Computed values

1. rhombohedral MgHg3SeTe3 (space group R3m, rhombohedral), -1.6% equibiaxial strain in (0001): r2SCAN+D3(BJ)-ATM strain energy per atom 3.980 meV atom⁻¹, average of the two in-plane principal stresses (tension taken as positive) -1.213 GPa
2. cubic HfIn3N4 (space group Pm-3m, cubic), biaxially strained by +1.6% in the (110) plane, cell otherwise fixed: GFN1-xTB (tight binding) strain energy per atom 6.551 meV atom⁻¹, average of the two in-plane principal stresses (tension taken as positive) 4.242 GPa